First-principles data

## amorphous SiO2 with 4.1 OH per nm², reaction O-H* + Hf(NEtMe)4 → O-Hf(NEtMe)3* + HNEtMe (Hf(NEtMe)4 = tetrakis(ethylmethylamido)hafnium) at a full inhibitor layer of acetic acid (bound by AcOH + OH* → C2H3O2* + H2O; 3.4 per nm²), less one molecule per cell,, 1.45 nm² cell, gas at 10 Pa
transition-state theory on rev-vdW-DF2//r2SCAN+rVV10 results
remark: not checked against measurements; from a constrained structure, not a true saddle; one patch of a glass that a learned potential made; the separated products may be too high; the slab has a lower form; with estimated vibrations
base-10 logarithm of the per-site net rate in s⁻¹ at 150 °C, assuming no competing reactions: -0.6
base-10 logarithm of the per-site net rate in s⁻¹ at 250 °C, assuming no competing reactions: -2.0
base-10 logarithm of the per-site net rate in s⁻¹ at 350 °C, assuming no competing reactions: -3.0